Diffusion of interstitial Re in MoSi2 (molybdenum silicide) in I4/mmm was studied in DFT (r2SCAN) (remark: not checked against measurements; may not be converged with the cell's size), where its solution energy at the highest saddle point, relative to bulk Re equals 9.01 eV.

Diffusion of interstitial Be in WSi2 (tungsten silicide) in I4/mmm was studied in PBEsol on r2SCAN geometries (remark: not checked against measurements; may not be converged with the cell's size), where its solution energy at the highest saddle point, relative to bulk Be equals 5.29 eV.

Within optB86b-vdW on r2SCAN geometries, diffusion of interstitial Ir in Hf in P6_3/mmc (remark: not checked against measurements; a lower path may be missing) is found to have a solution energy at the highest saddle point, relative to bulk Ir of 1.32 eV.

Be migration by the interstitial mechanism in Ta in Im-3m was studied in optB86b-vdW on r2SCAN geometries (remark: not checked against measurements), where its solution energy at the highest saddle point, relative to bulk Be equals 2.90 eV.

Diffusion of interstitial Mn in TaN (tantalum nitride) in P-62m was studied in optB86b-vdW on r2SCAN geometries (remark: not checked against measurements; may not be converged with the cell's size; a lower path may be missing), where its solution energy at the highest saddle point, relative to bulk Mn equals 7.84 eV.